First-principles data

The O_i^0 defect in TlNiGaF6 [P312, no. 149] (27-atom supercell) was studied in PBEsol+DMFT, where its largest persistent d-electron local moment in the paramagnet equals 1.934 μ_B and its largest instantaneous d-shell magnetic moment equals 1.950 μ_B.
Within PBEsol+DMFT, Zr4Ir4FeCoNi2Al4 [I-42m, no. 121] is found to have a largest persistent d-electron local moment in the paramagnet of 0.798 μ_B, a largest instantaneous d-shell magnetic moment of 1.775 μ_B and an effective mass enhancement of 1.743.